First-principles data

At the TASK on r2SCAN geometries level, cubic SiC (3C, F-43m) with 6.25% of the silicon atoms replaced by sulfur (3.0×10²¹ cm⁻³) (periodic dopant array, charge state q = 0, cell fixed to the undoped r2SCAN lattice, local symmetry 3m, no SOC) (remark: not checked against measurements; another form is close in energy, and other methods may prefer it) shows a ΔE_VBM (doped minus undoped, host cores aligned) of -0.088 eV, a band-unfolding weight of the VBM state of 82 % and a percentage contribution of sulfur to the valence band maximum (VBM) of 3.5 %.

At the ωB97M-V/SMD//B3LYP-D4 with no outer waters level, the aqueous [Ba(C6H6O7)(H2O)8] complex (distorted bicapped square antiprismatic, singlet, ligand bound by 1 alcohol OH and 1 carboxyl O, protonated at carboxyl O and coordinated alcohol O; ligand, in any protonation state: citrate) shows a net atomic charge of barium from intrinsic atomic orbitals of 1.81 e, a net IAO charge of the citrate ligand of -1.68 e, a mean IAO partial charge on the H₂O ligands of -0.02 e and a most positive H atomic charge (IAO) of 0.431 e.

According to r²SCAN, an O atom (bonded to 2 Ga and 1 Zn; 3.09 Å from the defect) at interstitial H (charge -1; as a hydroxyl; nearest metals Zn at 2.2 Å, Ga at 2.6 Å, Ga at 2.7 Å, Ga at 2.8 Å and Ga at 2.9 Å) in amorphous Ga-Zn oxide (Ga:Zn = 5:1) (remark: not checked against measurements; a learned potential made the glass; metals trap two of the electrons; includes a lasting rearrangement of the glass; without the cell's charged background, about 0.2 eV higher per unit of positive charge; with the core hole its sign may differ) has an initial-state O 1s core-level shift (CLS) from the mean O binding energy in the defect-free film of -0.10 eV and a ΔEB(O 1s, initial state) with respect to the same site in the defect-free cell of -0.05 eV.

At the r2SCAN on HSE06 geometries level, a N_i-Zr_Al pair in wurtzite AlN (P63mc, #186) (charge +1, spin 1/2, about C1 symmetry, nucleus: N with 4 Al at 1.86 to 1.90 Å, 3.73 Å from the atom with the most spin) (remark: in a test radical the isotropic part was over 25% off the all-electron value) shows an a_iso(¹⁴N) of 6.17 MHz and a ¹⁴N dipolar HFCC A_dip (A∥ = A_iso + 2A_dip) of 1.61 MHz.

According to HISS, a V_O-W_Hf pair in monoclinic HfO2 (O site in a shell of 3 Hf, mean radius 2.08 Å, charge states 0 and -1 with net moments of 2 μB and 3 μB respectively, the 0 state being metastable) (remark: such barriers missed their lab check, and real ones can be far lower) has a classical barrier to electron trapping by the defect in charge state 0, from configuration-coordinate curves of 0.07 eV and an activation barrier for capture of an electron at charge 0, Marcus model of 0.06 eV.

According to HSE06, an O atom (bonded to 2 Ge at 1.75 Å with an angle of 123°; 3.7 Å from the defect's centre; 1.8 Å into the amorphous GeO2 from the interface) at a Ge dangling bond (backed by three Ge) (charge 0; spin moment 1 μB; at the interface) in a stack of GeO2 on Ge(001) (model 2) (remark: one small model of the interface) has a q_IAO(O) in the ground state of -0.82 e.

According to r2SCAN on HSE06 geometries, C on O's site next to La on Al's site in α-Al2O3 (R-3c) (charge +1, spin 1/2, about C1 symmetry, nucleus: Al with 4 O at 1.75 to 2.14 Å and 1 C at 1.94 Å, 1.94 Å from the atom with the most spin) (remark: this charge is never the stable one) has a site spin magnetisation (Voronoi-cell integration) of 0.030 electrons.

At the r2SCAN with semicore states level, an O atom (bonded to 1 In and 3 Zn at 1.96 to 2.09 Å) in amorphous oxide of In and Zn in the atomic ratio 1:2 (no defects, quench #7) (remark: such values missed their lab check; a learned potential made the glass) shows an oxygen-17 quadrupolar coupling C_Q of -1.63 MHz.